DFT results

Within r²SCAN+rVV10, the (110) tetragonal Ba5BeB2N6 surface (No. 123) (remark: perhaps lowered by a distortion) is found to have a surface energy of 1.55 J/m². The (101) surface of Zr3Ni (Pnma) (no spin) was studied in r2SCAN, where its surface energy equals 1.80 J/m². Within r2SCAN, the (311) cubic Ag2CdO4 surface (No. 227) (remark: perhaps lowered by a distortion) is found to have a surface energy of 0.57 J/m². Within r2SCAN, the (001) orthorhombic MnNiSn surface (No. 63) is found to have a surface energy of 1.12 J/m². the (10-11) trigonal IrPd8Au3Sb12 surface (No. 162) was studied in r2SCAN, where its surface energy equals 0.69 J/m². Within r2SCAN, the (0001) surface of rhombohedral CsBO2 (cesium metaborate) (No. 167) is found to have a surface energy of 0.22 J/m². Within r²SCAN+rVV10, the (110) orthorhombic Al5As3S3 surface (No. 26) is found to have a surface energy of 0.71 J/m². Within PBEsol, the (100) surface of Ti2Ir3Ga (C2/m) is found to have a surface energy of 2.40 J/m². Within r2SCAN, the (100) surface of monoclinic GeAs (germanium arsenide) (No. 12) is found to have a surface energy of 0.04 J/m². Within r2SCAN, the (10-14) rhombohedral InAlO3 surface (No. 161) (remark: may be polar) is found to have a surface energy of 1.79 J/m². Within r²SCAN+rVV10, the (10-10) hexagonal Na3SeS2 surface (No. 189) is found to have a surface energy of 0.53 J/m². Within r2SCAN, the (11-21) 6H-barium titanate surface is found to have a surface energy of 1.31 J/m². Within r2SCAN, the (111) triclinic Hf2ZrTa2FeOs6Ir3Al5 surface (No. 1) (NM calculation) (remark: may be polar) is found to have a surface energy of 3.08 J/m². Within r²SCAN+rVV10, the (0001) rhombohedral Ti2Nb21S43 surface (No. 146) is found to have a surface energy of 0.13 J/m². The (310) surface of Ba3SrTi4O12 (I4mm) was studied in r2SCAN, where its surface energy equals 1.17 J/m². the (01-13) trigonal HfMnAs2 surface (No. 164) was studied in r2SCAN, where its surface energy equals 1.13 J/m². Within r²SCAN+rVV10, the (001) tetragonal Li2MgGeSe4 surface (No. 121) is found to have a surface energy of 0.53 J/m². The (101) surface of ZnGeN2 (Pca21) was studied in r2SCAN (remark: may be polar), where its surface energy equals 2.28 J/m². Within r2SCAN, the (10-14) rhombohedral Ti3Os5Ge2 surface (No. 166) (remark: may be polar) is found to have a surface energy of 3.03 J/m². The (111) surface of Sr16Bi8Sc7RhO48 (P-1) was studied in r2SCAN (remark: may be polar), where its surface energy equals 1.24 J/m². the (11-20) trigonal Zn2Sc3In5Sn2O18 surface (No. 143) was studied in r2SCAN, where its surface energy equals 1.57 J/m². Within r2SCAN, the (100) cubic BaSrHfSnO6 surface (No. 216) is found to have a surface energy of 1.24 J/m². Within r²SCAN+rVV10, the (120) tetragonal Li2Ag8Pb5Mg5S20 surface (No. 82) is found to have a surface energy of 0.52 J/m². the (20-1) monoclinic CaY3Sb4S12 surface (No. 6) was studied in r²SCAN+rVV10, where its surface energy equals 0.55 J/m². Within r2SCAN, the (110) tetragonal Sr6AlZr2Ge2TaO18 surface (No. 87) is found to have a surface energy of 1.32 J/m². the (0001) trigonal CeThO4 surface (No. 164) was studied in r²SCAN+rVV10, where its surface energy equals 0.62 J/m². the (0001) trigonal KInB2N2 surface (No. 164) was studied in r2SCAN, where its surface energy equals 0.05 J/m². Within r2SCAN, the (211) cubic Ba2RuTaO6 surface (No. 225) is found to have a surface energy of 1.42 J/m². Within r2SCAN, the (100) monoclinic Mg2Au3TaO6 surface (No. 12) is found to have a surface energy of 0.91 J/m². The (010) surface of orthorhombic Rb2ZnCl4 (rubidium tetrachlorozincate) (No. 62) was studied in r²SCAN+rVV10 (remark: perhaps lowered by a distortion), where its surface energy equals 0.20 J/m². Within r2SCAN, the (131) orthorhombic KMoO3 surface (No. 65) is found to have a surface energy of 0.32 J/m². The (001) surface of WNiP6 (C2/m) was studied in r2SCAN, where its surface energy equals 0.54 J/m².